Simulation summary

As measured, MgSiO3 (Pnma) has a formation enthalpy of -1457 kJ/mol (Mg-perovskite, 298 K). Calculations on bridgmanite (MgSiO$_{3}$) with the RPA on formation and cohesion (on r²SCAN's orbitals) yield an atomisation energy per atom within the random phase approximation (RPA) of 5.58 eV per atom and an ACFDT-RPA formation energy of -2.94 eV per atom.
Measurements on NbO (Pm-3m) find a formation enthalpy of -419.9 kJ/mol, or -2.176 eV/atom (298 K). With r2SCAN, we obtain for NbO (Pm-3m) an E$_{form}$ of -2.22 eV per atom.
With r²SCAN+rVV10, we obtain for Ag17 Pt4 Se11 (P$\bar{3}$, #147) (no spin) a ρ of 9.20 g/cm3, a cohesive energy of 3.55 eV per atom and a DOS(E$_{F}$) of 0.16 per eV per atom.
Calculations on Fe1 Ir3 (P6$_{3}$/mmc, #194) with LDA yield a spin-spiral rotation angle per unit length (generalized Bloch theorem) of 444 ° per nm.
Calculations on MnScThO5 (C2/m) with r²SCAN+U yield a theoretical smallest valence-to-conduction band separation at the same k-point of 1.71 eV.
With r2SCAN, we obtain for Ba1 Cu1 (P6$_{3}$/mmc, #194) a B$_{0}$ of 18 GPa.
With r²SCANh, we obtain for corundum-type Ga$_{2}$O$_{3}$ a magnetization M of 0.00 μB per atom.
With r2SCAN, we obtain for N3 Nb1 Sn1 Sr1 (Pnma, #62) a cell volume per atom of 18.6 Å^3/atom.
Calculations on the (100) surface of MnSi (P21/c) with r2SCAN yield an electron work function of 4.91 eV.
Calculations on LiBa4MnWTeO12 (Cm) with r²SCAN+U yield a shear elastic modulus of 63 GPa and an E-modulus of 158 GPa.
Calculations on Mn4Tl3As4 (I4/mmm) with r2SCAN yield an E$_{form}$ of -0.30 eV per atom.
Calculations on Hg5GaP2O (P-1) with r²SCAN+rVV10 yield a ρ of 9.10 g/cm3, a formation energy with respect to competing phases of 70 meV atom⁻¹, a cohesive energy of 2.26 eV per atom and a DOS(E$_{F}$) of 0.14 per eV per atom.
With r2SCAN, we obtain for LuMn2Al4 (I4/mmm) a cell volume per atom of 16.2 Å^3/atom.
Calculations on Pd3Sb2S6 (R-3m) (no spin) with vdW-DF3-opt2 yield a cell volume per atom of 26.7 Å^3/atom.
With r2SCAN, we obtain for B1 Cr1 O5 V1 (C2/c, #15) a ρ of 4.20 g/cm3, a formation energy with respect to competing phases of 90 meV atom⁻¹ and a cohesive energy of 6.05 eV per atom.
Calculations on Sn3SbAs (P-3m1) with r²SCAN+rVV10 yield a cell volume per atom of 31.9 Å^3/atom.